Simulation summary

Task: estimate the TPSS result for Ga2BP3 (space group #44) (remark: doubtful: it includes the strain energy of another functional's geometry).
Answer: ΔH_f -0.28 eV per atom

Task: estimate the DFT-r2SCAN result for Sr3Ga2As4 (space group C2/c).
Answer: ΔH_f -1.06 eV per atom

Task: estimate the DFT-PBEsol result for BeHgGeTe4 (space group #82).
Answer: ΔH_f -0.13 eV per atom

Task: estimate the RPA@r²SCAN result for PtPd3 (space group P-6m2).
Answer: ΔH_f -0.01 eV per atom

Task: estimate the DFT-HSE06 result for CaCuGa6 (space group #123) (remark: doubtful: it includes the strain energy of another functional's geometry).
Answer: ΔH_f -0.28 eV per atom

Task: estimate the rVV10 result for Sc2H2IBr3 (space group #156).
Answer: ΔH_f -1.46 eV per atom

Q: What does MS-B86bl give for Cu2Zn3O5 (space group #160) (remark: doubtful: it includes the strain energy of another functional's geometry)?
A: The ΔH_f is -0.83 eV per atom.

Task: estimate the mBEEF result for V2CSb (space group #194).
Answer: ΔH_f -0.34 eV per atom

Task: estimate the DFT-PBEsol result for ScPt2Si2 (space group #139).
Answer: ΔH_f -0.95 eV per atom

Q: What does DFT-r2SCAN give for La2AgAl7 (space group #115)?
A: The ΔH_f is -0.43 eV per atom.

Task: estimate the SCAN+rVV10 result for Ba3Ga2O6 (space group #139) (remark: doubtful: it includes the strain energy of another functional's geometry).
Answer: ΔH_f -2.64 eV per atom

Task: estimate the DFT-HSE06 result for Zn3SSe2 (space group #119).
Answer: ΔH_f -0.90 eV per atom

Q: What does MACE-MPA-0 (machine-learned potential) give for Ge2Nb2O7 (space group #12)?
A: The ΔH_f is -2.15 eV per atom.

Task: estimate the DFT-r2SCAN result for SnZnO2 (space group #186) (remark: doubtful: it includes the strain energy of another functional's geometry).
Answer: ΔH_f -1.23 eV per atom

Task: estimate the DFT-PBEsol result for PbBi2ZrO6 (space group #146).
Answer: ΔH_f -1.82 eV per atom

Task: estimate the PET-OMAD-S (machine-learned potential) result for TaNbPd3 (space group #63).
Answer: ΔH_f -0.34 eV per atom

Q: What does r²SCAN+rVV10 give for HfSi2GeO8 (space group #65)?
A: The ΔH_f is -2.76 eV per atom.

Task: estimate the DFT-PBEsol result for BaCuZn3 (space group #107).
Answer: ΔH_f -0.10 eV per atom

Q: What does DFT-r2SCAN give for Ti6MoSn (space group #200)?
A: The ΔH_f is -0.11 eV per atom.

Q: What does PET-OMat-S (machine-learned potential) give for TiNbZn6 (space group #123)?
A: The ΔH_f is -0.19 eV per atom.

Q: What does DFT (LDA) give for BaSrBi2O2S3 (space group Cm)?
A: The ΔH_f is -1.80 eV per atom.

Task: estimate the DFT-HSE06 result for LiLaTe2 (space group #166).
Answer: ΔH_f -1.58 eV per atom

Task: estimate the DFT-r2SCAN result for ScInTe3 (space group #11).
Answer: ΔH_f -0.95 eV per atom

Task: estimate the DFT-r2SCAN result for Rb2ZnO2 (space group #72).
Answer: ΔH_f -1.42 eV per atom

Q: What does DFT-PBEsol give for Sr4Sn4As3P (space group #8)?
A: The ΔH_f is -0.63 eV per atom.

Task: estimate the DFT-r2SCAN result for Au3Ag (space group #65).
Answer: ΔH_f -0.05 eV per atom

Q: What does OFR2 give for Hf2NbN (space group #65)?
A: The ΔH_f is -0.90 eV per atom.

Q: What does DFT-HSE06 give for Fe2SnGe (space group P4/mmm)?
A: The ΔH_f is 0.86 eV per atom.

Task: estimate the DFT-PBEsol result for Mg2LaCu (space group F-43m).
Answer: ΔH_f -0.07 eV per atom

Task: estimate the PBEsol+D3(BJ) result for silver aluminium selenide (space group #84) (remark: doubtful: it relaxed to a cell whose proportions differ from the given one's by over 8%).
Answer: ΔH_f -0.38 eV per atom

Q: What does HSE06+D3(BJ) give for Ge2SSe3 (space group Cm)?
A: The ΔH_f is -0.30 eV per atom.

Task: estimate the DFT-HSE06 result for Ti4Ru3Ag (space group Pmmm) (remark: doubtful: it includes the strain energy of another functional's geometry).
Answer: ΔH_f -0.62 eV per atom